We ran LDA on the (001) facet of CsTl2NbTe4 (I-42m) (d_slab = 9.0 Å) (remark: doubtful: it includes the strain energy of another functional's geometry) and found that its surface energy γ is 0.15 J m⁻².

When the (010) facet of Pb5HgTe6 (C2/m) (d_slab = 13.5 Å) is calculated with PET-MAD-S 1.6 (machine-learned potential), the surface energy γ is 0.23 J m⁻².

We ran HSE06 on the (001) facet of Sc3Te2Se2 (C2/m) (d_slab = 13.6 Å) (remark: doubtful: it includes the strain energy of another functional's geometry) and found that its surface energy γ is 0.30 J m⁻².

When the (10-10) facet of Sc6WSb2 (P-62m) (d_slab = 6.5 Å) is calculated with r2SCAN, the surface energy γ is 1.03 J m⁻².

When the (0001) surface of Ni3In (P63/mmc) (6.2 Å film) is calculated with optB88-vdW (remark: doubtful: it includes the strain energy of another functional's geometry), the surface energy γ is 1.73 J m⁻².

When the (001) facet of K5HBr4 (I4/mmm) (d_slab = 16.0 Å) is calculated with optB88-vdW (remark: doubtful: it includes the strain energy of another functional's geometry), the surface energy γ is 0.25 J m⁻².

When the (100) facet of Nb5In2 (C2/m) (d_slab = 9.9 Å) is calculated with PET-OMAD-S (machine-learned potential), the surface energy γ is 2.03 J m⁻².

We ran r2SCAN on the (010) facet of Si2CGe (Cm) (d_slab = 8.3 Å) and found that its surface energy γ is 1.20 J m⁻².

When the (110) surface of ScHfIrCu (F-43m) (4.5 Å film) is calculated with vdW-DF3-opt2 (remark: doubtful: it includes the strain energy of another functional's geometry), the surface energy γ is 1.63 J m⁻².

We ran optPBE-vdW on the (11-20) surface of ZrPtGe (P63mc) (6.4 Å film) (remark: doubtful: it includes the strain energy of another functional's geometry) and found that its surface energy γ is 1.88 J m⁻².

When the (001) facet of Mo2Pd3 (I4/mmm) (d_slab = 9.9 Å) is calculated with MACE-MPA-0 (machine-learned potential), the surface energy γ is 1.45 J m⁻².

When the (11-20) surface of TaNbN2 (P-6m2) (7.3 Å film) is calculated with PBEsol, the surface energy γ is 3.33 J m⁻².

When the (110) facet of CaAg2TeSe4 (Imma) (d_slab = 11.3 Å) is calculated with r2SCAN+rVV10 (remark: doubtful: it includes the strain energy of another functional's geometry), the surface energy γ is 0.42 J m⁻².

We ran r2SCAN on the (10-10) facet of NbCo (P6_3/mmc) (d_slab = 8.6 Å) and found that its surface energy γ is 2.80 J m⁻².

We ran SG4 on the (100) facet of BaInP (Pnma) (d_slab = 11.4 Å) (remark: doubtful: it includes the strain energy of another functional's geometry) and found that its surface energy γ is 0.80 J m⁻².

We ran HSE06 on the (11-20) surface of ZrTiC2 (R-3m) (4.8 Å film) (remark: doubtful: it includes the strain energy of another functional's geometry) and found that its surface energy γ is 3.77 J m⁻².

We ran PBEsol on the (001) facet of clinopyroxene NaFeGe2O6 (d_slab = 10.5 Å) (remark: not the ground state) and found that its surface energy γ is 1.04 J m⁻².

When the (110) facet of NiZnAl4 (I4_1/amd) (d_slab = 6.1 Å) is calculated with LDA (remark: doubtful: it includes the strain energy of another functional's geometry), the surface energy γ is 1.51 J m⁻².

When the (110) surface of Sc2W2C3 (C2/m) (9.1 Å film) is calculated with PBEsol, the surface energy γ is 2.72 J m⁻².

We ran PET-OMat-S (machine-learned potential) on the (010) facet of UWC2 (Pnma) (d_slab = 8.0 Å) and found that its surface energy γ is 2.51 J m⁻².

We ran MEAM (force field) on the (0001) facet of CrCo3 (P6_3/mmc) (d_slab = 5.9 Å) and found that its surface energy γ is 1.87 J m⁻².

When the (311) facet of dicopper oxide (Cu2O) (Pn-3m) (d_slab = 6.4 Å) is calculated with PBEsol, the surface energy γ is 0.86 J m⁻².

When the (110) facet of B2 VRu (Pm-3m) (d_slab = 8.4 Å) is calculated with HSE12s (remark: doubtful: it includes the strain energy of another functional's geometry), the surface energy γ is 2.46 J m⁻².

When the (111) facet of fcc cobalt metal (d_slab = 8.0 Å) is calculated with MEAM (force field), the surface energy γ is 1.92 J m⁻². When Co (Fm-3m) is measured, the mean surface energy is 2.282 J/m² (high temperature, near melting point).